First-principles data

crystal; symmetry; functional; dE_g/dP [meV/GPa]; theoretical volumetric deformation potential of the energy gap [eV]; theoretical rate of change of the minimum vertical gap with the natural logarithm of volume [eV]; d(log moment)/d(log volume); inverse volume compressibility [GPa]
LiFePtO₄; Imma; r2SCAN+U; -1.8; 0.21; 0.16; 0.01; 120